Computed values

the reaction MoH2Cp2(g) + 3 SiH2I2(g) → MoSi2(s) + SiI2(g) + 5 C2H2(g) + 4 H2(g) + 4 I(g) by r2SCAN+rVV10//rev-vdW-DF2 (remark: this method missed its lab check, putting depositions too far uphill) -> reaction energy (electronic) 18.30 eV, Gibbs free energy of reaction at 200 °C and 1 bar partial pressure of each gas 11.34 eV, Gibbs free energy of reaction at 300 °C and 1 bar partial pressure of each gas 10.02 eV, Gibbs free energy of reaction at 400 °C and 1 bar partial pressure of each gas 8.68 eV
the reaction RuCl2(CO)3(g) → Ru(s) + Cl2(g) + 3 CO(g) by r2SCAN+rVV10//rev-vdW-DF2 (remark: this method missed its lab check, putting depositions too far uphill) -> reaction energy (electronic) 4.35 eV, Gibbs free energy of reaction at 200 °C and 1 bar partial pressure of each gas 2.24 eV, Gibbs free energy of reaction at 300 °C and 1 bar partial pressure of each gas 1.84 eV, Gibbs free energy of reaction at 400 °C and 1 bar partial pressure of each gas 1.45 eV
reaction Rh(EtCp)(CO)2(g) → Rh(s) + 19/20 cyclo[C(CHCH3)CHCHCHCH](g) + 2 CO(g) + 7/20 CH4(g) by r2SCAN+rVV10//rev-vdW-DF2 (remark: this method missed its lab check, putting depositions too far uphill) -> reaction energy (electronic) 2.33 eV, Gibbs free energy of reaction at 200 °C and 1 bar partial pressure of each gas 0.51 eV, Gibbs free energy of reaction at 300 °C and 1 bar partial pressure of each gas 0.17 eV, Gibbs free energy of reaction at 400 °C and 1 bar partial pressure of each gas -0.16 eV
reaction 1/2 [IrCl3]2(g) + 3/2 SiH(CH3)3(g) → Ir(s) + 3/2 SiCl(CH3)3(g) + 3/2 HCl(g) by RPBE//rev-vdW-DF2 (remark: this method missed its lab check, putting depositions too far uphill) -> reaction energy (electronic) -3.17 eV, Gibbs free energy of reaction at 200 °C and 1 bar partial pressure of each gas -3.75 eV, Gibbs free energy of reaction at 300 °C and 1 bar partial pressure of each gas -3.87 eV, Gibbs free energy of reaction at 400 °C and 1 bar partial pressure of each gas -3.99 eV
reaction MoH2(EtCp)2(g) + 2 (CH3)2NNH2(g) → Mo(s) + 2 CH3NCH2(g) + 6 C2H4(g) + 2 HCN(g) by optB88-vdW//rev-vdW-DF2 (remark: this method missed its lab check, putting depositions too far uphill) -> reaction energy (electronic) 5.49 eV, Gibbs free energy of reaction at 200 °C and 1 bar partial pressure of each gas -0.85 eV, Gibbs free energy of reaction at 300 °C and 1 bar partial pressure of each gas -2.04 eV, Gibbs free energy of reaction at 400 °C and 1 bar partial pressure of each gas -3.23 eV
reaction 8/7 MoSi2(s) + MoI4(g) → 3/7 Mo5Si3(s) + SiI4(g) by optB88-vdW//rev-vdW-DF2 (remark: this method missed its lab check, putting depositions too far uphill) -> reaction energy (electronic) -1.18 eV, Gibbs free energy of reaction at 200 °C and 1 bar partial pressure of each gas -1.09 eV, Gibbs free energy of reaction at 300 °C and 1 bar partial pressure of each gas -1.07 eV, Gibbs free energy of reaction at 400 °C and 1 bar partial pressure of each gas -1.05 eV
reaction TiF4(g) + 5/2 [AlI3]2(g) + 13/2 H2(g) → Al3Ti(s) + 2 AlF2I(g) + 13 HI(g) by RPBE//rev-vdW-DF2 (remark: this method missed its lab check, putting depositions too far uphill) -> reaction energy (electronic) 12.62 eV, Gibbs free energy of reaction at 200 °C and 1 bar partial pressure of each gas 8.48 eV, Gibbs free energy of reaction at 300 °C and 1 bar partial pressure of each gas 7.72 eV, Gibbs free energy of reaction at 400 °C and 1 bar partial pressure of each gas 6.97 eV
the reaction Ni(EtCp)2(g) + 3 Al(N(CH3)2)3(g) → NiAl3(s) + 2 cyclo[C(CHCH3)CHCHCHCH](g) + 9 CH3NCH2(g) + 11/2 H2(g) by rev-vdW-DF2 (remark: this method missed its lab check, putting depositions too far uphill) -> reaction energy (electronic) 12.81 eV, Gibbs free energy of reaction at 200 °C and 1 bar partial pressure of each gas 2.01 eV, Gibbs free energy of reaction at 300 °C and 1 bar partial pressure of each gas 0.14 eV, Gibbs free energy of reaction at 400 °C and 1 bar partial pressure of each gas -1.73 eV